## V2Pt3 (I4/mmm)
MACE-MPA-0 (machine-learned potential) results
bulk modulus: 235 GPa

## ordered Ga0.375Al0.625 (Cmmm)
PET-OMAD-S (machine-learned potential) results
lowest optical phonon at the zone centre (negative if imaginary): 79.54 cm⁻¹

## stibnite-type Bi2S3, biaxial ε_∥ = +1.5%, (100) plane
evGW0@r2SCAN results
theoretical smallest direct gap: 1.986 eV
lab value: Bi2S3 (Pnma): smallest direct gap = 1.7 eV (electrodeposited film)

## HfZrMoTe6 (P3m1)
LDA (VWN) results
density of states within about 0.2 eV of the Fermi level: 0.436 states/eV per atom

## AlBNP (Pmc21)
r2SCAN meta-GGA results
remark: without LO-TO splitting
highest zone-center phonon frequency: 883 cm⁻¹

## Rb2HOCl (P21/m)
GGA-PBEsol results
formation energy: -1.60 eV per atom

## W2Nb2SSe7 (P3m1)
GFN1-xTB (tight binding) results
remark: doubtful: it relaxed to a cell whose proportions differ from the given one's by over 8%
density of states within about 0.4 eV of the Fermi level: 0.608 states/eV per atom

## ordered Sr0.5Ca0.5SbO2Cl (Amm2)
optB86b-vdW results
formation energy: -2.32 eV per atom

## GeSbS3 (R-3)
optPBE-vdW results
remark: doubtful: the reference from which the result counts may be unsound
formation energy: -0.36 eV per atom

## Au2SbAsS4 (P1), -3% biaxial strain in the (010) plane
GGA-PBEsol results
volume: 23.4 Å³ per atom

## CaAs2 (Cmcm)
r2SCAN meta-GGA results
formation energy: -0.81 eV per atom

## RbYO2 (R-3m)
GGA-PBEsol results
density: 5.121 g/cm³
mean distance to the nearest neighbour: 2.447 Å
lattice constant a: 3.462 Å
lattice constant c: 19.34 Å
mean distance from the Y site to its 6 nearest neighbours: 2.300 Å
lab value: a = 3.48, c = 19.5 Å (α-NaFeO2 type)

## ordered Mg0.8Zn0.2S0.2Se0.2Te0.6 (Cm)
MACE-MPA-0 (machine-learned potential) results
volume: 29.7 Å³ per atom

## VS2 (Pa-3)
TM results
net magnetic moment: 1.00 μB per atom

## Cd2HgZn3Te6 (P3m1)
r2SCAN meta-GGA results
lowest optical phonon at the zone centre (negative if imaginary): 18.41 cm⁻¹

## ordered Mg0.2Zn0.8S0.8Se0.2 (Imm2)
GGA-PBEsol results
remark: without LO-TO splitting
highest zone-center phonon frequency: 395 cm⁻¹